At the rev-vdW-DF2 level, HfCp2Me2 adsorbed on bare RuO2(110) (coverage 0.85 per nm², reacted: split into HfC10H10 (on O and Ru) and C2H6 (unbound), 3 Hf-C bonds opened and 1 C-C bond formed) (remark: the same calculation in r2SCAN+rVV10 missed its lab check; other products may be lower) shows a reactive adsorption energy from the gas (negative if exothermic) of -5.21 eV.
According to r2SCAN+rVV10, NH2/θ-TaN(0001), bare Ta termination (coverage 1.12 per nm², reacted: split into NH (on Ta) and H (on Ta), 1 N-H bond opened) (remark: this method missed its lab check; the surface is metastable, as it has a lower form; other products may be lower) has a reactive adsorption energy from the gas (negative if exothermic) of -6.61 eV.
At the ωB97M-V//r2SCAN+rVV10 level, MeSH adsorbed on hydroxylated monoclinic ZrO2(-111), with 4.5 bridging OH per nm² (coverage 0.75 per nm², reacted: split into CH3S (on Zr) and H (on O), 1 S-H bond opened) (remark: not checked against measurements; other products may be lower) shows a reactive adsorption energy from the gas (negative if exothermic) of -0.93 eV.
According to HSE06-D3//r2SCAN+rVV10, NH2 adsorbate on non-crystalline HfO2 with an areal density of 6.7 OH groups per nm² (coverage 0.84 per nm², reacted: NH3 (with H from the surface, on Hf)) (remark: not checked against measurements; one small patch, and a learned potential made the glass; other products may be lower) has a reactive adsorption energy from the gas (negative if exothermic) of -0.98 eV.
At the r2SCAN+rVV10 level, SiH2(NHtBu)2 adsorbed on bare C54-TiSi2(001) (coverage 0.64 per nm², reacted: split into SiC8H21N2 (on Si and Ti) and H (on Si), 1 Si-H bond opened) (remark: not checked against measurements; the thin slab distorts; the surface is metastable, as it has a lower form; other products may be lower) shows a reactive adsorption energy from the gas (negative if exothermic) of -2.14 eV.
At the rev-vdW-DF2//r2SCAN+rVV10 level, InCl3 adsorbed on the hydrogen-terminated Si0.5Ge0.5(100) surface with a (2×1) dimer reconstruction and a single H on each dimer atom (coverage 0.82 per nm², reacted: its In on 1 Ge, 1 of its Cl on 1 Si, inserted into a surface bond, and in the surface 1 Ge-Si bond opened) (remark: not checked against measurements; one random arrangement of the alloy; counts from the monomer, though the vapour can be largely dimers; other products may be lower) shows a reactive adsorption energy from the gas (negative if exothermic) of -1.07 eV.
According to RPBE-D3//r2SCAN+rVV10, SiH2I2 on clean Ge(100)-p(2×2) with buckled dimers (coverage 0.78 per nm², reacted: split into SiH2I (on Ge) and I (on Ge), 1 I-Si bond opened) (remark: the same calculation in r2SCAN+rVV10 missed its lab check) has a reactive adsorption energy from the gas (negative if exothermic) of -1.95 eV.
According to ωB97M-V//r2SCAN+rVV10, GaMe3 adsorbed on Si(100)-(2×1), with one H on each dimer atom (coverage 0.85 per nm², reacted: split into GaC2H6 (on Si) and CH3 (on Si), 1 Ga-C bond opened) (remark: not checked against measurements; other products may be lower) has a reactive adsorption energy from the gas (negative if exothermic) of -0.71 eV.
According to rev-vdW-DF2//r2SCAN+rVV10, hexafluoroacetylacetone (enol) adsorbed on bare rutile TiO2(110) (coverage 0.87 per nm², reacted: split into C5HO2F6 (on Ti) and H (on O), 1 O-H bond opened) (remark: not checked against measurements; depends on the slab's thickness; other products may be lower) has a reactive adsorption energy from the gas (negative if exothermic) of -1.81 eV.
According to ωB97M-V//r2SCAN+rVV10, CF2 adsorbed on fluorinated wurtzite ZnO(10-10), with 11.9 F per nm² (coverage 0.75 per nm², reacted: split into CF (on O and Zn) and F (on Zn), 1 C-F bond opened) (remark: not checked against measurements; the surface is metastable, as it has a lower form; other products may be lower) has a reactive adsorption energy from the gas (negative if exothermic) of -2.25 eV.
At the rev-vdW-DF2//r2SCAN+rVV10 level, atomic F adsorbed on chlorinated α-Al2O3(0001), with 5.1 terminal Cl and 5.1 bridging OH per nm² (coverage 0.73 per nm², reacted: on 1 Al, Cl came loose from the slab, and in the surface 1 Al-Cl bond opened) (remark: not checked against measurements; other products may be lower) shows a reactive adsorption energy from the gas (negative if exothermic) of -2.75 eV.
At the ωB97M-V//r2SCAN+rVV10 level, SiH3(NiPr2)* on β-Ga2O3(010) fluorinated with 2.9 on-top and 8.7 bridging F per nm² (coverage 0.73 per nm², reacted: split into SiC6H16N (on F) and H (on Ga), 1 Si-H bond opened) (remark: not checked against measurements; the surface is metastable, as it has a lower form; other products may be lower) shows a reactive adsorption energy from the gas (negative if exothermic) of -2.13 eV.
According to r2SCAN+rVV10, PCl3 adsorbed on bare Mo(110) (coverage 0.89 per nm², reacted: split into P (on Mo) and 3 × Cl (on Mo), 3 P-Cl bonds opened) (remark: this method missed its lab check) has a reactive adsorption energy from the gas (negative if exothermic) of -8.94 eV.
According to HSE06-D3//r2SCAN+rVV10, SiCl4/α-cristobalite SiO2(101) with 4.9 OCH3 nm⁻² (coverage 0.61 per nm², reacted: split into SiCl3 (on O) and CH3Cl (with CH3 from the surface, unbound), 1 Si-Cl bond opened) (remark: not checked against measurements; other products may be lower) has a reactive adsorption energy from the gas (negative if exothermic) of -1.26 eV.
At the r2SCAN+rVV10 level, HF adsorbed on bare W(110) (coverage 0.88 per nm², reacted: split into F (on W) and H (on W), 1 F-H bond opened) (remark: this method missed its lab check; other products may be lower) shows a reactive adsorption energy from the gas (negative if exothermic) of -2.18 eV.
According to r2SCAN+rVV10, CF2 adsorbed on fluorinated rutile SnO2(110) with 4.7 terminal and 4.7 bridging F per nm² (coverage 0.78 per nm², reacted: CF4 (with F2 from the surface, unbound)) (remark: not checked against measurements; electrons probably enter the slab's conduction band, so it's sensitive to the cell and method; depends on the slab's thickness; other products may be lower) has a reactive adsorption energy from the gas (negative if exothermic) of -0.96 eV.
According to RPBE-D3//r2SCAN+rVV10, XeF2 adsorption on isolated single-layer h-BN without a substrate (coverage 0.74 per nm², reacted: split into Xe (unbound) and 2 × F (on B), 2 Xe-F bonds opened) (remark: not checked against measurements; other products may be lower) has a reactive adsorption energy from the gas (negative if exothermic) of -0.47 eV.
According to vdW-DF2, SiH(NMe2)3 adsorbed on bare Ir(111) (coverage 0.98 per nm², reacted: split into SiC6H18N3 (on Ir) and H (on Ir), 1 Si-H bond opened) (remark: the same calculation in r2SCAN+rVV10 missed its lab check; other products may be lower) has a reactive adsorption energy from the gas (negative if exothermic) of -1.62 eV.
According to r2SCAN+rVV10, PCl3 adsorbed on the clean Rh(111) surface (coverage 1.01 per nm², reacted: split into P (on Rh) and 3 × Cl (on Rh), 3 P-Cl bonds opened) (remark: this method missed its lab check; other products may be lower) has a reactive adsorption energy from the gas (negative if exothermic) of -6.15 eV.
According to rev-vdW-DF2, ZnEt2 adsorbed on bare CoSi2(111), ending in a Si-Co-Si trilayer (coverage 0.91 per nm², reacted: split into ZnC2H5 (on Co and Si) and C2H5 (on Si), 1 Zn-C bond opened) (remark: not checked against measurements) has a reactive adsorption energy from the gas (negative if exothermic) of -2.35 eV.
According to rev-vdW-DF2, Mg(EtCp)2 adsorbed on bare Cu(111) (coverage 0.67 per nm², reacted: split into MgC7H9 (on Cu) and C7H9 (on Cu), 5 Mg-C bonds opened) (remark: the same calculation in r2SCAN+rVV10 missed its lab check; other products may be lower) has a reactive adsorption energy from the gas (negative if exothermic) of -1.74 eV.
At the vdW-DF2 level, Br2 over a complete fcc-hollow H adlayer on Ru(0001) (coverage 0.99 per nm², reacted: split into 2 × Br (on Ru), 1 Br-Br bond opened) (remark: not checked against measurements; other products may be lower) shows a reactive adsorption energy from the gas (negative if exothermic) of -1.23 eV.
According to RPBE-D3//r2SCAN+rVV10, atomic F adsorbed on GaN(10-10), with one NH2 on each top Ga and one H on each top N (coverage 1.01 per nm², reacted: on 1 Ga, H2N came loose from the slab, and in the surface 1 Ga-N bond opened) (remark: not checked against measurements; other products may be lower) has a reactive adsorption energy from the gas (negative if exothermic) of -2.51 eV.
At the rev-vdW-DF2 level, NH2 adsorbed on bare Ti(0001) (coverage 0.84 per nm², reacted: split into NH (on Ti) and H (on Ti), 1 N-H bond opened) (remark: the same calculation in r2SCAN+rVV10 missed its lab check; the program warned about an electronic state; other products may be lower) shows a reactive adsorption energy from the gas (negative if exothermic) of -6.14 eV.